cubic boron nitride, C_B–H_i pair, charge 0, atom: N with 1 H at 1.27 Å and 3 B at 1.47 Å, 1.3 Å from the defect; HSE06 ΔSCF on r2SCAN geometries (remark: such values missed their lab check); N 1s XPS chemical shift relative to the defect-free host: -2.38 eV
F/Si(100)-(2×1) (1 ML, one F per dimer atom), N atom (in N2, which has no bond to the surface; bonded to N; one of 2 alike) of reacted N2O (split into N2 (with no bond to the surface) and O (on Si)), surface coverage 0.85 nm⁻²; HSE06 ΔSCF on r2SCAN+rVV10 geometries (remark: not checked against measurements; other products may be lower; less sure, as electrons probably drifted into a level that the hole pulls down); ΔEB(N 1s) relative to N-bound N in N2O gas: -0.41 eV
bare W(110), N atom (in C4H12N2Sn; bonded to 2 C and Sn, and to W of the surface) of reacted Sn(NMe2)4 (split into C4H12N2Sn (on W) and 2 × C2H6N (on W)), coverage 0.88 per nm²; PBEsol ΔSCF on r2SCAN+rVV10 geometries (remark: not checked against measurements; other products may be lower); vacuum-referenced N 1s binding-energy shift (using the adsorbate-free surface work function) relative to N bonded to 2 C and Sn in gaseous Sn(NMe2)4: 0.05 eV
bare Ru(0001), N atom (bonded to 2 C and Hf) of intact adsorbed Hf(NEtMe)4, coverage 0.63 per nm²; r2SCAN ΔSCF on r2SCAN+rVV10 geometries (remark: not checked against measurements; the hole is probably overscreened in this small cell; a charge-transfer final state, so the main line may lie higher); core-level N 1s binding-energy shift (relative to N bonded to 2 C and Hf in gaseous Hf(NEtMe)4, after adding the adsorbate-free surface's work function): 0.17 eV; final-state (screening) part of the N 1s shift (relative to N bonded to 2 C and Hf in gaseous Hf(NEtMe)4, after adding the adsorbate-free surface's work function): -1.58 eV
monoclinic hafnium(IV) oxide in P21/c, monoclinic, Si_Hf–N_i pair, charge -1, on the O site with 4 Hf at 2.14 to 2.25 Å, atom: N with 1 O at 1.45 Å, 1 Si at 1.76 Å and 2 Hf at 2.22 to 2.57 Å, part of the defect; HSE06 ΔSCF on r2SCAN geometries (remark: such values missed their lab check); N 1s BE shift referenced to the nitrogen-on-oxygen defect with charge -1: 2.65 eV
CoSi2(111) (bare, Si-Co-Si termination), N atom (bonded to 2 C and Ta, and to Si of the surface) of intact adsorbed Ta(NMe2)5, surface coverage 0.91 nm⁻²; RPBE ΔSCF on r2SCAN+rVV10 geometries (remark: not checked against measurements; at best metastable, as a reacted form is lower); core-level N 1s binding-energy shift (relative to N bonded to 2 C and Ta in gaseous Ta(NMe2)5, 1.45, 1.45 and 2.04 Å from its heavy neighbours, after adding the adsorbate-free surface's work function): 1.29 eV
Al2O3 on (0001) GaN, N atom (bonded to 3 Ga at 1.94 to 1.98 Å and 1 Al at 1.99 Å; 2.4 Å from the defect's centre; 0.7 Å into the GaN from the interface at the N face (000-1) of GaN) at interstitial H (charge -1; 2.2 Å into the GaN from the interface at the N face (000-1) of GaN) in a stack; r2SCAN ΔSCF on HSE06 geometries (remark: atoms' shifts narrowly missed their lab check; one small model of the interface; the glass has partly ordered); N 1s core-level shift relative to the mean binding energy inside defect-free GaN: -0.96 eV
monoclinic indium gallium zinc oxide in P2/m, monoclinic, N_O–Si_Ga pair, Ga and Zn ordered in rows, charge +2, on the O site with 2 Ga at 1.90 Å and 2 Zn at 1.99 to 2.34 Å, atom: N with 1 O at 1.59 Å, 1 Si at 1.74 Å, 1 Ga at 2.01 Å and 1 Zn at 2.06 Å, part of the defect; r2SCAN ΔSCF (remark: such values missed their lab check); N 1s BE shift referenced to the nitrogen-on-oxygen defect with charge -1: 3.99 eV; initial-state contribution to the N 1s core-level shift relative to substitutional N on the O site in charge state -1: 3.62 eV; core-hole screening contribution to the N 1s binding-energy shift with respect to substitutional N_O with charge -1: 0.37 eV
α-cristobalite SiO2(101) with 4.9 single silanols per nm², N atom (in C8H26N4Zr; bonded to 2 C and Zr; one of 2 alike) of reacted Zr(NMe2)4 (turned into C8H26N4Zr (with H2 from the slab, on O)), coverage 0.61 per nm²; HSE06 ΔSCF on r2SCAN+rVV10 geometries (remark: not checked against measurements; other products may be lower); N 1s core-level shift relative to N bonded to 2 C and Zr in gas-phase Zr(NMe2)4: 0.60 eV
gallium mononitride, Si_Ga–F_i pair, charge 0, atom: N with 1 Si at 1.83 Å, 3 Ga at 1.95 to 2.09 Å and 1 F at 2.30 Å, 1.8 Å from the defect; r2SCAN ΔSCF (remark: such values missed their lab check); N 1s XPS chemical shift relative to the defect-free host: 0.06 eV; N 1s BE shift due to initial-state effects, relative to the perfect lattice: -0.05 eV; final-state relaxation contribution to the N 1s BE shift from the perfect-lattice value: 0.11 eV
bare TiN (100) substrate, N atom (in H9NSi3; bonded to 3 Si, and to Ti of the surface) of reacted trisilylamine (rearranged), surface coverage 0.86 nm⁻²; RPBE ΔSCF on r2SCAN+rVV10 geometries (remark: not checked against measurements; other products may be lower); work-function-corrected N 1s binding energy shift vs. N with 3 bonded Si neighbours in SiH3(NSi2H6) vapour (Φ of the adsorbate-free surface added): -3.05 eV
diamond (carbon), N_C–Si_C pair, charge +1, atom: N with 3 C at 1.54 Å and 1 Si at 1.72 Å, part of the defect; PBEsol ΔSCF on r2SCAN geometries (remark: such values missed their lab check); N 1s BE shift referenced to the nitrogen-on-carbon defect with charge +1: -0.79 eV